## ZrWO5 in C2, C2 ordering
PBE0 results
remark: doubtful: it includes the strain energy of another functional's geometry
ΔE relative to the Amm2 configuration: -74.90 meV/atom